First-principles data

trigonal MgInUCl6 (P-31c); r²SCAN+U; U atomic magnetic moment μ(U): 2.72 Bohr magnetons
MnNiP6 (C2/m); r2SCAN; Mn atomic magnetic moment μ(Mn): 1.20 Bohr magnetons; Ni atomic magnetic moment μ(Ni): -0.16 Bohr magnetons
Ti4Co3Ni (R-3m); r2SCAN; Ni atomic magnetic moment μ(Ni): -0.58 Bohr magnetons
tetragonal Co14IrPt (P4/mmm); r2SCAN; Ir atomic magnetic moment μ(Ir): 0.76 Bohr magnetons; Pt atomic magnetic moment μ(Pt): 0.39 Bohr magnetons
K4Cr2O7 (C2); r²SCAN+U; Cr atomic magnetic moment μ(Cr): 0.76 Bohr magnetons
tetragonal MnPt9In2 (P4/mmm); r2SCAN; Mn atomic magnetic moment μ(Mn): 4.07 Bohr magnetons
orthorhombic Ba2MnS3F2 (Pnma); r2SCAN; Mn atomic magnetic moment μ(Mn): 2.78 Bohr magnetons
CoNi2Ga3 (P4/mmm); r2SCAN; Co atomic magnetic moment μ(Co): 0.93 Bohr magnetons; Ni atomic magnetic moment μ(Ni): 0.12 Bohr magnetons
tetragonal Cs2KUF8 (I-4m2); r²SCAN+U; U atomic magnetic moment μ(U): 0.87 Bohr magnetons
trigonal Ba6ZnMn2Cl6F12 (P-3); r²SCAN+U; Mn atomic magnetic moment μ(Mn): 4.26 Bohr magnetons
cubic ScFeCo4 (F-43m); r2SCAN; Sc atomic magnetic moment μ(Sc): -0.40 Bohr magnetons; Fe atomic magnetic moment μ(Fe): 3.18 Bohr magnetons; Co atomic magnetic moment μ(Co): 1.77 Bohr magnetons
Rb2Pa2S5 (Cmce); r²SCAN+rVV10; Pa atomic magnetic moment μ(Pa): 0.80 Bohr magnetons
hexagonal Ta2Co3Ga (P6_3/mmc); r2SCAN; Ta atomic magnetic moment μ(Ta): 0.34 Bohr magnetons; Co atomic magnetic moment μ(Co): 1.87 Bohr magnetons; Ga atomic magnetic moment μ(Ga): -0.03 Bohr magnetons
cubic Cs3Re4O4(PO4)3 (P-43m); r2SCAN; Re atomic magnetic moment μ(Re): 0.26 Bohr magnetons
orthorhombic BaCuTiSe3 (Cmcm); r2SCAN; Ti atomic magnetic moment μ(Ti): 0.90 Bohr magnetons
cubic MoFe3 (Fm-3m); r2SCAN; Mo atomic magnetic moment μ(Mo): -0.52 Bohr magnetons
cubic Fe7Ni (Im-3m); r2SCAN; Ni atomic magnetic moment μ(Ni): 1.08 Bohr magnetons
CaCu5-type YFe5 (P6/mmm); r2SCAN; Y atomic magnetic moment μ(Y): -0.37 Bohr magnetons
triclinic KCoFe2Br8 (P1); r²SCAN+U+rVV10; Co atomic magnetic moment μ(Co): -2.62 Bohr magnetons
Tutton salt K2Ni(SO4)2·6H2O; r²SCAN+U; Ni atomic magnetic moment μ(Ni): 1.73 Bohr magnetons
tetragonal Mo2FeGaN (P4/mmm); r2SCAN; Mo atomic magnetic moment μ(Mo): -0.13 Bohr magnetons; Fe atomic magnetic moment μ(Fe): 1.93 Bohr magnetons
Np2Co2In (P4/mbm); r2SCAN; Np atomic magnetic moment μ(Np): 3.44 Bohr magnetons; Co atomic magnetic moment μ(Co): -1.25 Bohr magnetons
rhombohedral Pa4NpO10 (R-3m); r2SCAN; Np atomic magnetic moment μ(Np): 3.34 Bohr magnetons
triclinic BaCuCr2O8 (P-1); r²SCAN+U; Cu atomic magnetic moment μ(Cu): 0.73 Bohr magnetons
orthorhombic YbOsO3 (Cmcm); r2SCAN; Yb atomic magnetic moment μ(Yb): 0.55 Bohr magnetons
tetragonal LaRh2IrB (P4/mmm); r2SCAN; Rh atomic magnetic moment μ(Rh): 0.18 Bohr magnetons; Ir atomic magnetic moment μ(Ir): 0.09 Bohr magnetons
monoclinic Tl2Mn2TiTe6 (C2/m); r²SCAN+rVV10; Mn atomic magnetic moment μ(Mn): 4.10 Bohr magnetons; Ti atomic magnetic moment μ(Ti): 0.40 Bohr magnetons
CuAmBr6 (C2/m); r²SCAN+rVV10; Cu atomic magnetic moment μ(Cu): -0.53 Bohr magnetons; Am atomic magnetic moment μ(Am): 5.48 Bohr magnetons
trigonal Cm2SiI2 (P-3m1); r²SCAN+rVV10; local magnetic moment on Cm: 6.79 Bohr magnetons; Si atomic magnetic moment μ(Si): -0.16 Bohr magnetons; I atomic magnetic moment μ(I): -0.03 Bohr magnetons
orthorhombic CrMn5 (Cmmm); r2SCAN; Cr atomic magnetic moment μ(Cr): -3.15 Bohr magnetons
monoclinic FeNiPt3 (C2/c); r2SCAN; Fe atomic magnetic moment μ(Fe): 3.41 Bohr magnetons; Ni atomic magnetic moment μ(Ni): 0.95 Bohr magnetons
orthorhombic EuNiO3 (Pnma); r²SCAN+U; Eu atomic magnetic moment μ(Eu): 6.01 Bohr magnetons; Ni atomic magnetic moment μ(Ni): 1.16 Bohr magnetons